Hg2Zn2Se3Te [Cm], -1.2% isotropic strain within the (001) plane by PET-MAD-S 1.6 (machine-learned potential) -> minimum optical phonon frequency ω_min at the Γ point (imaginary modes negative) 19.44 1/cm
Be2CuInTe4 [I-42m] by DFT (LDA) -> minimum optical phonon frequency ω_min at the Γ point (imaginary modes negative) 68.35 1/cm
CsRb2P [Fm-3m], keeping the CsRb2As lattice by PBEsol+D3(BJ) -> minimum optical phonon frequency ω_min at the Γ point (imaginary modes negative) 63.45 1/cm
Ti3Ir2PdAl3 [P-62m] by DFT (PBEsol) -> minimum optical phonon frequency ω_min at the Γ point (imaginary modes negative) 92.93 1/cm
HfZrMoIr [F-43m] by BEEF-vdW -> minimum optical phonon frequency ω_min at the Γ point (imaginary modes negative) 134.8 1/cm
ZrCu2Hg [Fm-3m] by DFT (PBEsol) -> minimum optical phonon frequency ω_min at the Γ point (imaginary modes negative) 131.3 1/cm
CoNiGeSi3 [R3m], +1.6% uniaxial strain along [0001], other dimensions held by SevenNet-l3i5 (machine-learned potential) -> minimum optical phonon frequency ω_min at the Γ point (imaginary modes negative) 85.47 1/cm
BaCaPd2O6 [Amm2] by r2SCAN+D3(BJ) -> minimum optical phonon frequency ω_min at the Γ point (imaginary modes negative) 94.45 1/cm
AgYSSe [R3m] by MACE-MPA-0 (machine-learned potential) -> minimum optical phonon frequency ω_min at the Γ point (imaginary modes negative) 39.87 1/cm
Cs3TlF4 [R3m], +2% isotropic strain within the (0001) plane by hybrid DFT (HSE06) -> minimum optical phonon frequency ω_min at the Γ point (imaginary modes negative) 36.86 1/cm
delta′-dititanium nitride, -1% isotropic strain within the (100) plane by DFT (r2SCAN) -> minimum optical phonon frequency ω_min at the Γ point (imaginary modes negative) 219.2 1/cm
SnGeSeTe [R3m], P = 1 GPa by DFT (r2SCAN) -> minimum optical phonon frequency ω_min at the Γ point (imaginary modes negative) 62.05 1/cm, average κ_L at room temperature 2.105 W/mK, κ_ph(300 K) perpendicular to the c axis 2.518 W/mK, lattice thermal conductivity κ_L along c at room temperature 1.278 W/mK, average κ_L at room temperature (isotopically pure) 2.137 W/mK
Rb2SrO2 [P-3m1] by DFT (PBEsol) -> minimum optical phonon frequency ω_min at the Γ point (imaginary modes negative) 59.45 1/cm
MgTiIrTl [F-43m] by DFT (LDA) -> minimum optical phonon frequency ω_min at the Γ point (imaginary modes negative) 131.5 1/cm
CsNdO2 [R-3m], P = 2 GPa by DFT (r2SCAN) -> minimum optical phonon frequency ω_min at the Γ point (imaginary modes negative) 49.75 1/cm
CdSnS2 [C2/m], +1.2% isotropic strain within the (001) plane by DFT (PBEsol) -> minimum optical phonon frequency ω_min at the Γ point (imaginary modes negative) 62.32 1/cm